First-principles data

1. Rb2BiMoO4(PO4) in Ibca, #73, for T = 300 K: r2SCAN meta-GGA lattice thermal conductivity (a) 0.85 W/(m K)
2. FeS2O6 in P-1, at 300 K: r2SCAN+U lattice thermal conductivity (a) 3.2 W/(m K), lattice thermal conductivity (b) 2.2 W/(m K), lattice thermal conductivity (c) 2.3 W/(m K)